Computed values

A Ti atom (bonded to 4 I, and to 4 Rh of the surface) of intact adsorbed TiI4 on bare (111)-oriented rhodium surface (θ = 1.01 nm⁻²) was studied in r²SCAN+rVV10 (remark: partly dissociated, with a bond stretched by over 18%; at best metastable, as a reacted form is lower), where its Ti-I bond length (min) equals 2.93 Å, its length of the longest titanium–iodine bond equals 3.21 Å, its shortest adsorbate–surface Ti–Rh distance equals 2.18 Å, its longest Ti–Rh bond length to the surface equals 3.13 Å and its height along the surface normal, measured from the adsorbate-free slab's topmost heavy atom equals 1.8 Å.